diamond cubic Si (Fd-3m), complex of a monovacancy and a tellurium substitutional, overall spin moment 2 μB when the defect charge is 0, 1 μB when it is -1
functional: HSE06
remark: the spin is unsure; such barriers missed their lab check, and real ones can be far lower
E_b (Marcus), electron capture, q = 0: 0.00 eV
Marcus barrier for hole capture in charge state -1: 0.78 eV

4H-SiC (P63mc), As on Si's site next to a vacancy of C, on the hexagonal site of Si and the quasi-cubic site of C, net spin 1 μB at charge 0 and 0 μB at charge -1
functional: HISS
remark: the carrier moves to other atoms on the way, and a lower barrier may exist; such barriers missed their lab check, and real ones can be far lower
Marcus barrier for hole capture in charge state -1: 1.93 eV

monoclinic HfO2 (P21/c), Sr on Hf's site, net spin 0 μB at charge 0 and 1 μB at charge -1, in a metastable form at charge -1
functional: r2SCAN
remark: one charge is never the lowest (negative U); the carrier changes its orbital on the way; one vibration describes it poorly; the host also self-traps holes; from an extrapolated curve; such barriers missed their lab check, and real ones can be far lower
Marcus barrier for hole capture in charge state -1: 0.67 eV

α-Al2O3 (R-3c), aluminum-site antimony, overall spin moment 0 μB when the defect charge is +2, 1 μB when it is +1
functional: r2SCAN
remark: one charge is never the lowest (negative U); such barriers missed their lab check, and real ones can be far lower
E_b (Marcus), electron capture, q = +2: 0.44 eV
classical barrier for hole capture at charge state +1 (configuration-coordinate diagram): 0.57 eV
Marcus barrier for hole capture in charge state +1: 0.37 eV

quartz (O2Si) (P3_221), oxygen-site carbon, overall spin moment 0 μB when the defect charge is +2, 1 μB when it is +1
functional: r2SCAN
remark: one charge is never the lowest (negative U); such barriers missed their lab check, and real ones can be far lower
E_b (Marcus), electron capture, q = +2: 2.47 eV
classical barrier for hole capture at charge state +1 (configuration-coordinate diagram): 0.00 eV
Marcus barrier for hole capture in charge state +1: 0.00 eV

beta-N4Si3 (P6_3/m), silicon-site cadmium, overall spin moment 2 μB when the defect charge is 0, 1 μB when it is -1
functional: DD-r2SCAN
remark: the spin is unsure; such barriers missed their lab check, and real ones can be far lower
Marcus barrier for hole capture in charge state -1: 0.08 eV

wurtzite GaN, complex of a nitrogen vacancy defect and gallium-site silicon, total magnetization (μB): 1 for q = +3, 0 for q = +2, metastable minimum for q = +2
functional: HISS
remark: one charge is never the lowest (negative U); the pair isn't bound at some charges; such barriers missed their lab check, and real ones can be far lower
E_b (Marcus), electron capture, q = +3: 1.03 eV
classical barrier for hole capture at charge state +2 (configuration-coordinate diagram): 0.00 eV
Marcus barrier for hole capture in charge state +2: 0.01 eV